| Crystal | Case | Method | Remark | ¹¹⁵In NMR quadrupolar coupling parameter C_Q [MHz] |
|---|---|---|---|---|
| glassy InGaZnO4 | In atom (bonded to 6 O; 3.37 Å from the defect) at an O vacancy (charge +2; the missing O was bonded to 1 In, 1 Ga and 1 Zn; nearest metals In at 2.1 Å, Ga at 2.3 Å, Zn at 2.4 Å, In at 3.0 Å and In at 3.4 Å) | HSE06 on r2SCAN geometries | such values missed their lab check, which had only other elements; a learned potential made the glass | -219 |